Simulation summary

- Ni7Ag2 in P-31m, neutral Ni vacancy (next to 6 Ag and 6 Ni), 27-atom cell: DFT-LDA density of states within about 0.4 eV of the Fermi level 1.497 states/eV per atom, spin polarisation near the Fermi level -60.05 %, largest spin moment on one atom 0.623 μB